{"formula": "Al2In3PAs4", "sg": "Imm2", "case": "(1 0 0)-oriented surface, slab thickness = 4.1 Å", "xc": "DFT-HSE06", "calculated smallest direct gap [eV]": 2.455}
{"formula": "intermetallic MgScCu2Ga2", "sg": "P-3m1", "case": "neutral vacant magnesium site, 36-atom simulation cell, with respect to the elemental phases", "xc": "DFT-HSE06", "remark": "doubtful: it includes the strain energy of another functional's geometry", "defect formation energy [eV]": 2.04}